* Hf4TiS10 (space group P-3m1), neutral hafnium vacancy (V_Hf) (site 1 of 2), 45-atom cell, from the pure elements: TM (remark: doubtful: it includes the strain energy of another functional's geometry) defect formation enthalpy ΔHf 7.24 eV
* SnSi6CGe6 (space group P1), neutral Ge vacancy (site 2 of 6), 28-atom cell, from the pure elements: PET-OMAD-S (machine-learned potential) (remark: doubtful: this method may have relaxed the cell to another structure than the given one) defect formation enthalpy ΔHf 2.42 eV
* Al5P3As2 (space group C2), neutral phosphorus vacancy (V_P) (site 1 of 2), 30-atom cell, from the pure elements: r2SCAN+D3(BJ)-ATM (remark: doubtful: it includes the strain energy of another functional's geometry) defect formation enthalpy ΔHf 4.86 eV
* MgCdZnSe3 (space group P3m1), neutral Mg vacancy, 54-atom cell, from the pure elements: r2SCAN+D3(BJ)-ATM (remark: doubtful: it includes the strain energy of another functional's geometry) defect formation enthalpy ΔHf 5.36 eV
* BeAl2Te4 (space group I-4), neutral xenon interstitial (Xe_i), 35-atom cell, from the pure elements: PET-OMat-S (machine-learned potential) defect formation enthalpy ΔHf 4.46 eV
* Ga5BAs6 (space group Cm), neutral gallium vacancy (V_Ga) (site 4 of 5), 72-atom cell, from the pure elements: r²SCAN (remark: doubtful) defect formation enthalpy ΔHf 3.12 eV
* SnGe7Se8 (space group Pm), neutral selenium vacancy (V_Se) (site 5 of 8), 32-atom cell, from the pure elements: PET-MAD-S 1.6 (machine-learned potential) (remark: doubtful: it includes the strain energy of another functional's geometry) defect formation enthalpy ΔHf 2.51 eV
* Ga2Al2PAs3 (space group Cm), neutral As vacancy (site 4 of 4), 32-atom cell, from the pure elements: LDA (remark: doubtful: it includes the strain energy of another functional's geometry) defect formation enthalpy ΔHf 3.87 eV